When BaLaPt (space group P4/nmm, No. 129) is calculated with DFT-PBEsol, the isotropic shear modulus μ (Hill approximation) is 8.73 GPa, the Hill-averaged Young's modulus is 24.42 GPa, the single-crystal elastic constant C11 is 60.22 GPa, the single-crystal elastic constant C12 is 25.29 GPa, the single-crystal elastic constant C13 is 32.63 GPa and the single-crystal elastic constant C33 is 58.40 GPa.
We ran DFT (r2SCAN) on barium ruthenium trioxide (space group P2_1/m, No. 11) (in the SrRuO3 lattice) and found that its isotropic shear modulus μ (Hill approximation) is 72.70 GPa, its Hill-averaged Young's modulus is 194.3 GPa, its Poisson's ratio (Hill) is 0.336, its isotropic aggregate V_P is 6.233 km/s and its v_t (polycrystal) is 3.095 km/s.
We ran PET-OMat-S (machine-learned potential) on Co7Ir2Ni (space group P3m1, No. 156) and found that its isotropic shear modulus μ (Hill approximation) is 106.3 GPa, its Hill-averaged Young's modulus is 270.4 GPa, its single-crystal elastic constant C11 is 366.0 GPa, its single-crystal elastic constant C12 is 136.1 GPa, its single-crystal elastic constant C13 is 104.2 GPa and its single-crystal elastic constant C33 is 357.4 GPa.
When Al5As4InSb2 (space group P3m1, No. 156) is calculated with PET-OMAD-S (machine-learned potential), the isotropic shear modulus μ (Hill approximation) is 28.19 GPa, the Hill-averaged Young's modulus is 72.75 GPa, the single-crystal elastic constant C11 is 93.89 GPa, the single-crystal elastic constant C12 is 42.42 GPa, the single-crystal elastic constant C13 is 32.21 GPa and the single-crystal elastic constant C33 is 120.7 GPa.
We ran SevenNet-0 (machine-learned potential) on BaLiZnAl (space group R3m) and found that its isotropic shear modulus μ (Hill approximation) is 15.13 GPa, its Hill-averaged Young's modulus is 39.50 GPa, its single-crystal elastic constant C11 is 63.85 GPa, its single-crystal elastic constant C12 is 22.46 GPa, its single-crystal elastic constant C13 is 21.41 GPa and its single-crystal elastic constant C33 is 48.80 GPa.
When Al2GeMgO6 (space group R3, No. 146) is calculated with rigid-ion Morse (force field), the isotropic shear modulus μ (Hill approximation) is 110.1 GPa, the Hill-averaged Young's modulus is 284.7 GPa, the single-crystal elastic constant C11 is 413.6 GPa, the single-crystal elastic constant C12 is 169.3 GPa, the single-crystal elastic constant C13 is 120.7 GPa and the single-crystal elastic constant C33 is 415.6 GPa.
When TiV4Mo (space group F-43m) is calculated with DFT (r2SCAN), the isotropic shear modulus μ (Hill approximation) is 29.39 GPa, the Hill-averaged Young's modulus is 83.90 GPa, the single-crystal elastic constant C11 is 236.5 GPa, the single-crystal elastic constant C12 is 170.7 GPa, the single-crystal elastic constant C44 is 27.26 GPa and the Poisson's ratio (Hill) is 0.427.
When ScAgHfS4 (space group Imma) is calculated with PET-MAD-S 1.6 (machine-learned potential), the isotropic shear modulus μ (Hill approximation) is 24.83 GPa, the Hill-averaged Young's modulus is 66.91 GPa, the Poisson's ratio (Hill) is 0.348, the isotropic aggregate V_P is 4.615 km/s, the v_t (polycrystal) is 2.231 km/s and the Θ_D (elastic) is 267.0 K.
When KNaRbSb (space group P-6m2, No. 187) is calculated with PET-MAD-S 1.6+D3(BJ) (machine-learned potential), the isotropic shear modulus μ (Hill approximation) is 9.79 GPa, the Hill-averaged Young's modulus is 23.85 GPa, the ΔE relative to P-3m1 is 5.04 meV per atom, the Poisson's ratio (Hill) is 0.218, the isotropic aggregate V_P is 3.063 km/s and the v_t (polycrystal) is 1.838 km/s.
When CsSScSe (space group R3m, No. 160) is calculated with SevenNet-l3i5 (machine-learned potential), the isotropic shear modulus μ (Hill approximation) is 22.17 GPa, the Hill-averaged Young's modulus is 56.24 GPa, the single-crystal elastic constant C11 is 71.62 GPa, the single-crystal elastic constant C12 is 24.21 GPa, the single-crystal elastic constant C13 is 23.90 GPa and the single-crystal elastic constant C33 is 76.55 GPa.
When Cd2N2Sr (space group P-3m1, No. 164) is calculated with PET-MAD-S 1.6 (machine-learned potential), the isotropic shear modulus μ (Hill approximation) is 49.60 GPa, the Hill-averaged Young's modulus is 126.7 GPa, the single-crystal elastic constant C11 is 165.3 GPa, the single-crystal elastic constant C12 is 53.97 GPa, the single-crystal elastic constant C13 is 71.28 GPa and the single-crystal elastic constant C33 is 129.4 GPa.
When TiNi4In3 (space group I4/mmm) is calculated with MACE-MPA-0 (machine-learned potential), the isotropic shear modulus μ (Hill approximation) is 39.96 GPa, the Hill-averaged Young's modulus is 108.3 GPa, the single-crystal elastic constant C11 is 203.7 GPa, the single-crystal elastic constant C12 is 59.93 GPa, the single-crystal elastic constant C13 is 109.3 GPa and the single-crystal elastic constant C33 is 153.9 GPa.
We ran MACE-MPA-0 (machine-learned potential) on CoPt12Rh3 (space group P4/mmm, No. 123) and found that its isotropic shear modulus μ (Hill approximation) is 78.62 GPa, its Hill-averaged Young's modulus is 213.4 GPa, its single-crystal elastic constant C11 is 321.9 GPa, its single-crystal elastic constant C12 is 215.7 GPa, its single-crystal elastic constant C13 is 211.7 GPa and its single-crystal elastic constant C33 is 322.0 GPa.
We ran MACE-MPA-0 (machine-learned potential) on C3Ga2Mn5 (space group R-3m, No. 166) and found that its isotropic shear modulus μ (Hill approximation) is 81.34 GPa, its Hill-averaged Young's modulus is 199.2 GPa, its single-crystal elastic constant C11 is 256.3 GPa, its single-crystal elastic constant C12 is 64.36 GPa, its single-crystal elastic constant C13 is 66.84 GPa and its single-crystal elastic constant C33 is 185.7 GPa.
We ran PET-OMat-S (machine-learned potential) on Al2CuGaV2 (space group I4/mmm, No. 139) and found that its isotropic shear modulus μ (Hill approximation) is 46.51 GPa, its Hill-averaged Young's modulus is 124.5 GPa, its single-crystal elastic constant C11 is 158.9 GPa, its single-crystal elastic constant C12 is 124.3 GPa, its single-crystal elastic constant C13 is 108.4 GPa and its single-crystal elastic constant C33 is 154.7 GPa.
We ran MACE-MPA-0 (machine-learned potential) on W2Ru (space group P-3m1) and found that its isotropic shear modulus μ (Hill approximation) is 67.68 GPa, its Hill-averaged Young's modulus is 188.6 GPa, its single-crystal elastic constant C11 is 442.2 GPa, its single-crystal elastic constant C12 is 239.7 GPa, its single-crystal elastic constant C13 is 207.0 GPa and its single-crystal elastic constant C33 is 454.2 GPa.